Compound  Space group  Functional  Result
monoclinic CdSnSbAs  Cc, No. 9  r²SCAN+rVV10  one-dimensional rms displacement of Cd atoms at 298 K 0.143 Å; one-dimensional rms displacement of Sn atoms at 298 K 0.114 Å; one-dimensional rms displacement of Sb atoms at 298 K 0.119 Å; one-dimensional rms displacement of As atoms at 298 K 0.116 Å
orthorhombic barium silver titanium oxide (BaAg2TiO4)  I222, No. 23  r2SCAN meta-GGA  one-dimensional rms displacement of Ag atoms at 298 K 0.130 Å; one-dimensional rms displacement of Ba atoms at 298 K 0.111 Å; one-dimensional rms displacement of Ti atoms at 298 K 0.093 Å; one-dimensional rms displacement of O atoms at 298 K 0.124 Å
monoclinic Ga2Te2Se  Cc, No. 9  r²SCAN+rVV10  one-dimensional rms displacement of Ga atoms at 298 K 0.115 Å; one-dimensional rms displacement of Te atoms at 298 K 0.123 Å; one-dimensional rms displacement of Se atoms at 298 K 0.110 Å
orthorhombic BiMnS2Cl  Pnma, No. 62  r2SCAN meta-GGA  one-dimensional rms displacement of Bi atoms at 298 K 0.110 Å; one-dimensional rms displacement of Mn atoms at 298 K 0.116 Å; one-dimensional rms displacement of S atoms at 298 K 0.098 Å; one-dimensional rms displacement of Cl atoms at 298 K 0.123 Å
monoclinic ordered Mg0.5Cd0.5O  Cm, No. 8  r2SCAN meta-GGA  one-dimensional rms displacement of Mg atoms at 298 K 0.086 Å; one-dimensional rms displacement of Cd atoms at 298 K 0.100 Å; one-dimensional rms displacement of O atoms at 298 K 0.093 Å
oxammite ((NH4)2C2O4·H2O)  -  r²SCAN+rVV10  one-dimensional rms displacement of C atoms at 298 K 0.124 Å; one-dimensional rms displacement of H atoms at 298 K 0.183 Å; one-dimensional rms displacement of O atoms at 298 K 0.153 Å; one-dimensional rms displacement of N atoms at 298 K 0.138 Å
Ag2HgSnTe3S  Cm  r²SCAN+rVV10  one-dimensional rms displacement of Ag atoms at 298 K 0.209 Å; one-dimensional rms displacement of Hg atoms at 298 K 0.194 Å; one-dimensional rms displacement of Sn atoms at 298 K 0.127 Å; one-dimensional rms displacement of Te atoms at 298 K 0.151 Å; one-dimensional rms displacement of S atoms at 298 K 0.143 Å
triclinic magnesium indium tungsten oxide (Mg2InWO6)  P1, No. 1  r²SCAN+U  one-dimensional rms displacement of Mg atoms at 298 K 0.073 Å; one-dimensional rms displacement of In atoms at 298 K 0.063 Å; one-dimensional rms displacement of W atoms at 298 K 0.054 Å; one-dimensional rms displacement of O atoms at 298 K 0.074 Å
MgCd2Te3  Cc  r²SCAN+rVV10  one-dimensional rms displacement of Mg atoms at 298 K 0.145 Å; one-dimensional rms displacement of Cd atoms at 298 K 0.155 Å; one-dimensional rms displacement of Te atoms at 298 K 0.133 Å
ZnTiNb2O8  P2  r2SCAN meta-GGA  one-dimensional rms displacement of Zn atoms at 298 K 0.090 Å; one-dimensional rms displacement of Ti atoms at 298 K 0.076 Å; one-dimensional rms displacement of Nb atoms at 298 K 0.066 Å; one-dimensional rms displacement of O atoms at 298 K 0.078 Å
C4H4O4N2  P21/c  r²SCAN+rVV10  one-dimensional rms displacement of C atoms at 298 K 0.156 Å; one-dimensional rms displacement of H atoms at 298 K 0.216 Å; one-dimensional rms displacement of O atoms at 298 K 0.215 Å; one-dimensional rms displacement of N atoms at 298 K 0.172 Å
MgGaAlTeSe3  P1  r²SCAN+rVV10  one-dimensional rms displacement of Mg atoms at 298 K 0.124 Å; one-dimensional rms displacement of Ga atoms at 298 K 0.108 Å; one-dimensional rms displacement of Al atoms at 298 K 0.110 Å; one-dimensional rms displacement of Te atoms at 298 K 0.110 Å; one-dimensional rms displacement of Se atoms at 298 K 0.110 Å